Calculated properties

compound; symmetry; case; theory; remark; ¹³⁹La isotropic hyperfine coupling constant [MHz]; b(¹³⁹La) (A∥ = a_iso + 2b) [MHz]
hexagonal lanthana; P-3m1; Zn-on-La substitution, charge 0, spin 1/2, about Cs symmetry, nucleus: La with 7 O at 2.34 to 2.79 Å, 2.75 Å from the atom with the most spin, mean of 2 alike; HSE06; "a lower, rearranged state exists; the isotropic part lacks core polarization"; -14.6; -1.08